Computed values

bare Cu(111) slab, reaction [C4H4N]* + HfCl4 → Cl* + [C4H4N]HfCl3* at a full inhibitor layer of pyrrole (bound by pyrrole → C4H4N* + ½ H2; 4.0 per nm²), supercell area of 1.48 nm² / r2SCAN+rVV10 (remark: an unconfirmed saddle) / net Bader charge of the reacting Cu atom at the TS 0.06 e / net Bader charge of the reacting N atom at the TS -1.33 e / net Bader charge of the reacting Hf atom at the TS 2.43 e / net Bader charge of the reacting Cl atom at the TS -0.61 e
Cu2O(100) with 5.6×10¹⁴ cm⁻² bridging OH (copper native oxide model), reaction butanal → C4H7O* + H* (as an enolate), supercell area of 1.43 nm² / r2SCAN+rVV10 / net Bader charge of the reacting Cu atom at the TS 0.64 e / net Bader charge of the reacting C atom at the TS -0.17 e / net Bader charge of the reacting H atom at the TS 0.59 e